When Cl on O's site in amorphous In-Zn oxide (In:Zn = 1:2) (at an O site originally bonded to Zn at 1.88 Å, In at 2.03 Å, In at 2.05 Å) is calculated with HSE06 (remark: a learned potential made the glass; not checked against measurements; one site in one model; includes a lasting rearrangement of the glass), the Fermi level, counted upwards from the conduction band minimum, at which the ion takes two electrons and parts into a neutral O vacancy and a distant ion (charge +1) is 0.36 eV. We ran HSE06 on the Cl_O defect in a-In-Zn-O (In/Zn = 5/1) (at the oxygen site whose three bonds to indium measured 2.04, 2.11 and 2.15 Å before defect formation) (remark: a learned potential made the glass; not checked against measurements; one site in one model) and found that its Fermi level, counted upwards from the conduction band minimum, at which the ion takes two electrons and parts into a neutral O vacancy and a distant ion (charge +1) is 0.90 eV. We ran r2SCAN on the F_O defect in a-In-Zn-O (In/Zn = 1/1) (O site originally coordinated by three Zn (1.93, 1.95, 2.18 Å) and one In (2.05 Å)) (remark: a learned potential made the glass; not checked against measurements; one site in one model) and found that its Fermi level, counted upwards from the conduction band minimum, at which the ion takes two electrons and parts into a neutral O vacancy and a distant ion (charge +1) is 0.70 eV. When substitutional Cl at the O site in a-InGaZnO with In:Ga:Zn = 2:3:1 (on O site, pre-defect bond distances to Ga/In/In = 1.83/2.01/2.33 Å) is calculated with r2SCAN (remark: a learned potential made the glass; not checked against measurements; one site in one model), the Fermi level, counted upwards from the conduction band minimum, at which the ion takes two electrons and parts into a neutral O vacancy and a distant ion (charge +1) is -0.20 eV. When the F_O defect in a-In-Ga-O (In/Ga = 2/1) (O site, originally CN = 4 with r(Ga–O) = 1.87, 1.89 Å and r(In–O) = 2.41, 2.47 Å) is calculated with r2SCAN (remark: a learned potential made the glass; not checked against measurements; one site in one model; includes a lasting rearrangement of the glass), the Fermi level, counted upwards from the conduction band minimum, at which the ion takes two electrons and parts into a neutral O vacancy and a distant ion (charge +1) is 1.00 eV. We ran HSE06 on substitutional Cl at the O site in a-InGaZnO with In:Ga:Zn = 1:3:2 (averaged across sites) (remark: a learned potential made the glass; not checked against measurements) and found that its Fermi level, counted upwards from the conduction band minimum, at which the ion takes two electrons and parts into a neutral O vacancy and a distant ion (charge +1) is 0.02 eV. When F on O's site in amorphous In2O3 (at an O site originally bonded to In at 2.05 Å, In at 2.11 Å, In at 2.20 Å, In at 2.23 Å) is calculated with HSE06 (remark: a learned potential made the glass; not checked against measurements; one site in one model), the Fermi level, counted upwards from the conduction band minimum, at which the ion takes two electrons and parts into a neutral O vacancy and a distant ion (charge +1) is 1.13 eV. When the F_O defect in a-In-Zn-O (In/Zn = 2/1) (O site, originally CN = 4 with r(Zn–O) = 1.96, 2.04 Å and r(In–O) = 2.13, 2.20 Å) is calculated with HSE06 (relaxed in HSE06) (remark: a learned potential made the glass; not checked against measurements; one site in one model), the Fermi level, counted upwards from the conduction band minimum, at which the ion takes two electrons and parts into a neutral O vacancy and a distant ion (charge +1) is 0.78 eV.